crystal, space group, method, direct-transition absorption onset at α = 1 × 10⁴ cm⁻¹ [eV], calculated absorption onset energy minus bandgap [eV], direct-transition absorption onset at α = 10 × 10⁴ cm⁻¹ [eV], direct absorption coefficient at 589 nm [per μm], ideal solar cell efficiency for a 0.5 μm thick absorber with direct absorption only [%]
C12H16N6Zn, Fddd, r2SCAN+rVV10 shifted to the HSE06 gap, 4.14, 0.02, 4.37, 0.00, 0.0
yttrium cobalt fluoride (Y2CoF8), "C2/m, monoclinic", r2SCAN+U shifted to the HSE06 gap, 7.51, 2.50, 9.04, 0.00, 0.0
sodium ytterbium manganese oxide (NaYbMnO3), "Cmcm, orthorhombic", r2SCAN+U shifted to the HSE06 gap, 2.78, 0.18, 2.84, 0.00, 6.3
Sr2VO3(PO4), "Cm, monoclinic", r2SCAN shifted to the HSE06 gap, 5.13, 0.14, 5.34, 0.00, 0.0
C8H13ClN4O3, "C2, monoclinic", r2SCAN+rVV10 shifted to the HSE06 gap, 5.92, 0.12, 6.04, 0.00, 0.0
C8H12CdN10O2, "Cc, monoclinic", r2SCAN+rVV10 shifted to the HSE06 gap, 5.76, 0.07, 5.77, 0.00, 0.0
yttrium tin fluoride (YSnF7), "P2_1, monoclinic", r2SCAN shifted to the HSE06 gap, 7.77, 0.27, 8.69, 0.00, 0.0
lithium yttrium molybdenum oxide (LiYMo2O8), "I-4, tetragonal", r2SCAN shifted to the HSE06 gap, 4.73, 0.11, 5.10, 0.00, 0.0
rubidium mercury indium sulfide (RbHg2InS4), "I222, orthorhombic", r2SCAN+rVV10 shifted to the HSE06 gap, 3.09, 0.39, 3.87, 0.00, 3.7
magnesium indium rhodium oxide (MgInRhO4), "P4_122, tetragonal", r2SCAN shifted to the HSE06 gap, 3.33, 0.70, 3.71, 0.00, 2.1
NaCaGeBr5, C2/c, r2SCAN+rVV10 shifted to the HSE06 gap, 4.12, 0.09, 4.25, 0.00, 0.0
TlAg(BF4)2, "R-3, rhombohedral", r2SCAN shifted to the HSE06 gap, 6.68, 0.85, 7.81, 0.00, 0.0